Computed values

HSE06 predicts that a He_i[0] center in WZrGe [Pnma] (24-atom cell, from the pure elements) (remark: doubtful: it includes the strain energy of another functional's geometry) has a defect formation enthalpy ΔHf of 4.35 eV.